Task: estimate the DFT-PBEsol result for the band of the O-H stretch of weakly hydrogen-bonded OH bonded to Si (2 modes per cell) at the reacting site before the step O-H* + SiMe2(NMe2)2 → O-SiMe2(NMe2)* + HNMe2 on hydroxylated (101) face of α-cristobalite SiO2 with 4.9 OH nm⁻² present as single silanols (1.6 nm² cell).
Answer: average bond length for the stretching mode 0.985 Å

Task: estimate the r2SCAN+rVV10 result for Hf-alloyed SrTiO3 perovskite with 1 Hf on the Ti sublattice per 8 formula units (stress-free, space group R3) (remark: not checked against measurements).
Answer: Ti-site ECoN 5.8, greatest distance of any Ti atom from its ideal site 0.12 Å, average Hf bond length 2.045 Å, shortest bond distance involving hafnium 2.035 Å, Hf-site ECoN 6 and greatest distance of any Hf atom from its ideal site 0.03 Å

Q: What does RPBE ΔSCF on r2SCAN+rVV10 geometries give for a surface Ru atom (bonded to 9 Ru, and to O of the adsorbate; 1.2 Å below the adsorbate-free surface's top heavy atom) beside intact adsorbed EtCOOH on Ru(0001), with a quarter layer of O in hcp hollows (2×2) (coverage 0.99 per nm²) (remark: its lab check passed, but had no case like this)?
A: The Ru 3d5/2 BE (vs. E_F, one-point calibration to experiment) is 279.77 eV and the Ru 3d5/2 chemical shift referenced to the substrate's own Ru 3d5/2 line is -0.22 eV.

Task: estimate the DFT-r2SCAN result for a Ga atom (bonded to 4 O at 1.78 to 1.90 Å) in reduced-density amorphous InGaZnO4 (ρ = 5.53 g cm⁻³) (defect-free, quenched sample 7) (remark: such values missed their lab check; a learned potential made the glass).
Answer: C_Q(⁷¹Ga) -15.4 MHz and asymmetry parameter of the nuclear quadrupole interaction 0.49

Q: What does HSE06 ΔSCF on r2SCAN+rVV10 geometries give for an F atom (bonded to Zr of the surface; accepting an H bond from O; one of 2 alike) of reacted ClF3 (split into ClF (on O) and 2 × F (on Zr)) on hydroxylated monoclinic ZrO2 (-111) facet with 4.5 μ-OH groups per nm² (coverage 0.75 per nm²) (remark: its lab check passed, but had no case like this; other products may be lower)?
A: The F 1s BE (vs. E_vac of the adsorbate-free surface, one-point calibration to experiment) is 688.53 eV.

Task: estimate the PBEsol ΔSCF on r2SCAN+rVV10 geometries result for a C atom (bonded to 3 H and C) of intact adsorbed BuSH on OH-terminated m-HfO2(-111) (terminal OH: 2.3 nm⁻², bridging OH: 2.3 nm⁻²) (coverage 0.76 per nm²) (remark: not checked against measurements).
Answer: core-level C 1s binding-energy shift (relative to C bonded to 3 H and C in gaseous BuSH) -1.10 eV

Q: What does transition-state theory on optB88-vdW//r2SCAN+rVV10 (no better than guessing on published processes) give for the initial uptake of tetraisopropoxohafnium with no inhibitor on bare Cu(111) versus amorphous TiO2 with 4.1 OH per nm² (precursor at 10 Pa) (remark: r2SCAN+rVV10 missed its lab check on sticking probabilities; first steps on ideal surfaces, not a film's selectivity; one patch of a glass that a learned potential made; this approach missed its lab check on selectivity; uptake on Cu(111) may be too high; uptake on TiO2 may be too high)?
A: The orders of magnitude by which uptake on Cu(111) is faster than on TiO2 at 150 °C is 0.0.

Q: What does r2SCAN on r2SCAN+rVV10 geometries give for a surface Si atom (bonded to 4 N; 0.6 Å below the surface's top heavy atom; one of 3 alike) of pristine (10-10) facet of β-phase Si3N4?
A: The atoms-in-molecules (AIM) charge on Si in the ground state is 2.99 e and the final-state Bader charge of Si, including the core-hole charge is 2.78 e.

Task: estimate the DFT-r2SCAN result for bcc Mo(100) with an ordered adlayer of one H atom per primitive surface cell (primitive surface cell) (remark: not checked against measurements; the bare face reconstructs in a wider cell; the layer's order was imposed; the layer has no moiré or disorder to scatter from).
Answer: probability of electron reflection into another band 0.44

Q: What does DFT-r2SCAN give for nitrogen at the oxygen position neighboring the oxygen vacancy in zircon-type HfSiO4 (charge +1, atom: Hf with 6 O at 2.03 to 2.27 Å and 1 N at 2.15 Å, 2.2 Å from the defect)?
A: The QTAIM atomic charge of Hf in the ground state is 2.69 e and the change in Hf Bader charge relative to the perfect crystal is -0.05 e.

Q: What does rev-vdW-DF2//r2SCAN+rVV10 give for the etch step (*Si)SiCl3 + Cl(g) → *Si• + SiCl4(g) (Cl• breaking the last Si-Si back bond; once the site has reacted with 2 Cl2) on Si(100)-(2×1):Cl with one Cl on each dimer atom (1.18 nm² cell) (remark: r2SCAN+rVV10 missed its lab check on barriers; includes the strain of a crowded layer; semilocal DFT tends to lower or remove radicals' barriers; without the halogen atom's spin-orbit coupling)?
A: The E_TS − E_separated reactants is -0.14 eV.

Q: What does r2SCAN+rVV10 give for the etch step Br2(g) → 2 Br (each on 1 Ge) (Br2 breaking its Br-Br bond) on bare p(2×2)-reconstructed Ge(100) surface (buckled dimers) (1.28 nm² cell) (remark: not checked against measurements; no saddle was found)?
A: The activation energy relative to the start of the reaction path is 0.00 eV.

Task: estimate the RPBE result for one adsorbed Ir atom at an A-type step (square microfacet) of Ir(111) with an alternating Ir–Si step edge (remark: the same calculation in r2SCAN+rVV10 missed its lab check on barriers; the added element's arrangement is assumed).
Answer: activation energy for adatom hopping along the foot of the step 1.240 eV, step-descent barrier by hopping, from the upper step edge 0.228 eV and push-out barrier for step descent, from the upper edge 0.092 eV